Formula	Space group	System	Theory	Remark	Electron band mass [mₑ]
ScMgNO	Pbcm	-	LAK	-	0.71
Cu2BaSe2	Pnma	-	PBEsol	-	0.15
Na2TlAsO4	I-42m	on the lattice of Na2TlPO4	r2SCAN	-	0.71
C6H2Cl2N2O	P212121	-	TASK	doubtful	5.37
AuAgLa2O4	P-1	-	HSE06	-	0.59
CaPbMo2O8	I-4	-	LDA	-	1.97
HfSn2S6	C2/m	-	GLLB-SC	-	0.79
Mo2W2SeTe7	P3m1	uniaxial strain ∥ [1-100]: +2%	TASK	-	0.68
Sr2Ca4SeTe5	C2/m	-	LDA	doubtful	0.34
Bi5Ir5Ta4	I-4	-	PBEsol	doubtful: two programs disagree under PBEsol	0.78
Ga3BP4	I-42m	-	GLLB-SC	-	0.32
ThSeF2	Pmmn	-	PBEsol	doubtful	2.17